Sr2Rh4AgSn3 (P-4m2), neutral Sn-on-Rh antisite defect (Sn_Rh) (site 1 of 3), 30 atoms/cell / DFT-PBEsol / density of states within about 0.4 eV of the Fermi energy 0.542 states/eV per atom
CaLaSe2 (I4_1/amd) / optB88-vdW / density of states within about 0.4 eV of the Fermi energy 0.344 states/eV per atom
Ag2Ga2Te3Se (Fmm2) / DFT-r2SCAN / average distance between Se and its 4 nearest neighbours 2.556 angstrom
FeCo3Pt2Ni6 (Immm) / DFT-r2SCAN / density 11.61 g/cm³ / nearest-neighbor distance averaged over all atoms 2.495 angstrom / lattice parameter a 3.582 angstrom / unit-cell edge length b 7.296 angstrom / c-axis lattice parameter 10.68 angstrom / average distance between Pt and its 12 nearest neighbours 2.564 angstrom
FeNi3Ga12 (Amm2) / MACE-MPA-0 (machine-learned potential) / cell volume per atom 16 Å^3/atom
ZnSbI (C2/c), Ag on the Zn site (Ag_Zn), 1 out of 10 / r²SCAN+D3(BJ) / lattice parameter a 4.539 angstrom / unit-cell edge length b 21.49 angstrom / c-axis lattice parameter 4.181 angstrom / average distance from the dopant site to its 4 nearest neighbors 2.740 angstrom / relative change in volume per atom 0.540 %
MgV2HfO6 (R3), Ta on the Hf site (Ta_Hf), 1 out of 4 / DFT-PBEsol / cell spin magnetic moment 17 μB / max. atomic spin moment m_s 1.686 μB
ordered GaP0.875As0.125 (P1), neutral Ga vacancy (V_Ga) (site 2 of 8), 32 atoms/cell / r²SCAN+D4 (remark: doubtful: the moment doesn't fit the electron count, so bands are partly filled on this k-mesh) / cell spin magnetic moment 1.446 μB / max. atomic spin moment m_s 0.309 μB
Al8P3As2Sb3 (Cm), N on the As site (N_As) (site 1 of 2), 1 out of 4 / AK13 / calculated width of the largest electronic gap close to E_F 0.208 eV / calculated E_LUMO − E_HOMO 0.208 eV
Cu3InSe4 (I-42m), (100) surface, 11.2 Å thin film / DFT-PBEsol / vacuum work function 5.0 eV
Y3PdZn2 (P4/mmm) / DFT-PBEsol / frequency of the lowest Γ-point optical mode (negative values denote imaginary frequencies) 72.93 cm⁻¹
MgCd5S2Se4 (R3), As on the Se site (As_Se) (next to 3 Cd and 1 Mg), 1 out of 8 / r²SCAN+D3(BJ) / cell spin magnetic moment 1 μB / max. atomic spin moment m_s 0.400 μB
PdCo2Ge2 (P4/mbm), (101) surface, 8.8 Å film / DFT-r2SCAN (remark: doubtful) / density of states within about 0.2 eV of the Fermi energy 0.476 states/eV per atom / spin polarization ratio near the Fermi energy 8.79 % / max. atomic spin moment m_s 1.764 μB
W2MoAl8 (C2/m) / r²SCAN+SOC (remark: doubtful: the average over energy may be far from the value at the Fermi level itself, and can even change the other way) / density of states within about 0.4 eV of the Fermi energy 0.195 states/eV per atom
LaRu2AlO6 (Pmn2_1), (110) surface, 8.9 Å thin film / DFT-PBEsol / ionization energy 3.9 eV
Cr3MoC2 (Fmm2) / DFT-PBEsol / formation energy from the elements 0.1 eV/atom
CaIn3 (P63/mmc), neutral B interstitial, 24-atom cell / DFT-r2SCAN / density of states within about 0.4 eV of the Fermi energy 0.449 states/eV per atom
Ga5P4As (I-4m2) / DFT-r2SCAN / formation energy from the elements -0.5 eV/atom
Hf4NbC2N3 (Cm), Cl on the C site (Cl_C) (site 1 of 2), 1 out of 6 / BEEF-vdW (remark: doubtful: it includes the strain energy of another functional's geometry) / substitution energy E_sub 3.3 eV
TlIn4I5 (C2/m), Cd on the In site (Cd_In) (site 2 of 2), 1 out of 12 / DFT-r2SCAN / cell spin magnetic moment 1 μB / max. atomic spin moment m_s 0.474 μB
LuAu4 (I4/m), (101) surface, 10.5 Å thin film / DFT-HSE06 (remark: doubtful: it includes the strain energy of another functional's geometry) / specific surface energy 1.3 J/m²
KLiTlSb (R3m), (11-20) surface, 9.4 Å thin film / DFT (LDA) / calculated minimum vertical band gap 0.620 eV
Sc5BiTe4 (Immm), neutral Sc vacancy (V_Sc) (site 3 of 3), 30 atoms/cell / r²SCAN+SOC / density of states within about 0.4 eV of the Fermi energy 0.648 states/eV per atom
ScBi3S6 (P2_1/m), (010) surface, 7.7 Å thin film / optPBE-vdW / CBM depth below vacuum 4.4 eV
RhPt2Ga2 (P-3m1) / DFT-r2SCAN / density of states within about 0.4 eV of the Fermi energy 0.232 states/eV per atom
Ti3WAl2C2 (P3m1), Mo on the Ti site (Mo_Ti) (site 2 of 3), 1 out of 12 / DFT-HSE06 / substitution energy E_sub 1.1 eV
NiCu, (001) film, about 12 Å thick / DFT-PBEsol / net magnetization 0.1 μ_B/atom
Ir3Pt (C2/m), Pd on the Pt site (Pd_Pt), 1 out of 9 / DFT-r2SCAN / lattice parameter a 4.740 angstrom / unit-cell edge length b 2.737 angstrom / c-axis lattice parameter 9.052 angstrom / average distance from the dopant site to its 12 nearest neighbors 2.754 angstrom / relative change in volume per atom -0.118 %
TiGeTe4 (Cmc2_1), two-dimensional crystal, 2 monolayers / HISS+SOC / calculated minimum vertical band gap 0.939 eV
Sc2NbVO8 (Amm2) / DFT-PBEsol (remark: doubtful) / hole effective mass (harmonic mean over directions) 2.145 m₀
strontium peroxide (C2/c), (010) surface, 3.8 Å thin film / mBEEF (remark: doubtful: it includes the strain energy of another functional's geometry) / specific surface energy 0.8 J/m²
calcium copper oxychloride (I4/mmm), (100) surface, 9.6 Å thin film / DFT-PBEsol / specific surface energy 0.9 J/m²